First-principles data

We ran PBEsol on YNaO2 (P63/mmc) (remark: without LO-TO splitting) and found that its top zone-centre optical mode is 585 cm^-1.